Calculated properties

When a film of PdF₄(100) on FeSe₂(001) is calculated with r²SCAN+rVV10, the work of separation is 2.56 J/m², the shortest distance across is 1.75 Å and the interface dipole is 4.54 eV.
When a film of InF₃(01-12) on Ta₃N₅(110) is calculated with r²SCAN+rVV10, the work of separation is 1.08 J/m², the shortest distance across is 2.03 Å and the interface dipole is 0.293 eV.
When Im-3m Mo(110) on I4mm BaSrTi2O6(100) [perovskite (110)] is calculated with r²SCAN+rVV10 (remark: this method failed a lab check: work of separation), the work of separation is 1.89 J/m².
When a film of Ni(110) on Pt₂Ge₃(100) is calculated with r²SCAN+rVV10, the work of separation is 3.59 J/m², the shortest distance across is 2.28 Å and the contact potential is -0.285 eV.
We ran r²SCAN+rVV10 on a film of Y₂O₃(110) on cubic C(100) and found that its work of separation is 1.77 J/m², its shortest distance across is 1.41 Å and its interface dipole is -3.23 eV.
When a film of LiF(100) on GaGeTe(0001) is calculated with r²SCAN+rVV10, the work of separation is 0.203 J/m², the shortest distance across is 3.30 Å and the interface dipole is 0.0511 eV.
We ran r²SCAN+rVV10 on a film of PrMg(100) on BaO(100) (remark: this method failed a lab check: work of separation) and found that its work of separation is 1.37 J/m².
When Pnma Ca2Si(001) on Fm-3m NaCl(100) is calculated with r²SCAN+rVV10, the work of separation is 0.482 J/m², the shortest distance across is 2.84 Å and the interface dipole is 0.607 eV.
When a film of SrF₂(110) on WSe₂(0001) is calculated with r²SCAN+rVV10, the work of separation is 0.271 J/m², the shortest distance across is 3.19 Å and the interface dipole is 0.0465 eV.
When a film of rhombohedral Al₂O₃(01-12) on NiWO₄(120), lattice match 2 is calculated with r²SCAN+rVV10, the work of separation is 1.40 J/m², the shortest distance across is 1.82 Å and the interface dipole is -1.31 eV.
We ran r²SCAN+rVV10 on a film of Th(111) on PtGe(001) and found that its work of separation is 3.17 J/m², its shortest distance across is 2.95 Å and its contact potential is -1.19 eV.
We ran r²SCAN+rVV10 on Pm-3m TaIr3(110) on F-43m ZnTe(110), fit 2 (remark: this method failed a lab check: work of separation) and found that its work of separation is 2.23 J/m².
When a film of Pd(110) on Mg₃P₂(110) is calculated with r²SCAN+rVV10 (remark: this method failed a lab check: work of separation), the work of separation is 3.08 J/m².
We ran r²SCAN+rVV10 on C2/m Ga4GeO8(20-1) on P63mc CdSe(0001)A and found that its work of separation is 0.936 J/m², its shortest distance across is 2.25 Å and its interface dipole is 1.55 eV.
When Fm-3m NaI(110) on Pnnm RuSb2(110) is calculated with r²SCAN+rVV10, the work of separation is 0.332 J/m², the shortest distance across is 3.05 Å and the interface dipole is -0.224 eV.
When a film of TiO₂(101) (P4₂/mnm) on ZnF₂(101), lattice match 2 is calculated with r²SCAN+rVV10, the work of separation is 2.18 J/m², the shortest distance across is 2.01 Å and the interface dipole is -0.833 eV.